Simulation summary

| Crystal | Case | Functional | Remark | ¹H Fermi contact hyperfine coupling [MHz] | ¹H hyperfine coupling tensor principal component (smallest in magnitude) [MHz] | ¹H hyperfine coupling tensor principal component (intermediate in magnitude) [MHz] | Largest-magnitude principal value of the ¹H hyperfine tensor [MHz] |
|---|---|---|---|---|---|---|---|
| InGaZnO4 quenched into the amorphous state at 3 K ps⁻¹ | H atom (neighbours Zn at 1.66 Å (which has 4 O); nearest O at 2.10 and 2.19 Å) at interstitial H (charge 0; as H on metal; nearest metals Zn at 1.7 Å, Ga at 2.2 Å, Ga at 2.7 Å, In at 2.9 Å and Zn at 3.2 Å) | LAK on r2SCAN geometries | a learned potential made the glass; this form is never the stable one in HSE06 | 806 | 803 | 805 | 809 |